DFT results

crystal	symmetry	theory	result
orthorhombic CaYPt2	Pmn21, No. 31	DFT-r2SCAN	worst-axis resistivity scaling figure of merit ρ0 × λ 24.6 ×10⁻¹⁶ Ω m²
YIn2Sn	P4/mmm	DFT-r2SCAN	worst-axis resistivity scaling figure of merit ρ0 × λ 12.6 ×10⁻¹⁶ Ω m²
tetragonal ScCoNiSi2	I-4m2, No. 119	DFT-r2SCAN	worst-axis resistivity scaling figure of merit ρ0 × λ 14.5 ×10⁻¹⁶ Ω m²; current spin polarization 27 %
ZnPt2AuO6	Cmmm	DFT-r2SCAN	worst-axis resistivity scaling figure of merit ρ0 × λ 93.9 ×10⁻¹⁶ Ω m²
tetragonal Nb5Ge3	-	DFT-r2SCAN	worst-axis resistivity scaling figure of merit ρ0 × λ 19.1 ×10⁻¹⁶ Ω m²
monoclinic BaInGe2S6	C2/c, No. 15	r2SCAN+rVV10	worst-axis resistivity scaling figure of merit ρ0 × λ 580 ×10⁻¹⁶ Ω m²
hexagonal Ni2AsSe2	P63/mmc, No. 194	r2SCAN+rVV10	worst-axis resistivity scaling figure of merit ρ0 × λ 29.0 ×10⁻¹⁶ Ω m²
monoclinic Mg2Mn3CrS8	C2/m, No. 12	DFT-r2SCAN	worst-axis resistivity scaling figure of merit ρ0 × λ 104 ×10⁻¹⁶ Ω m²; current spin polarization 57 %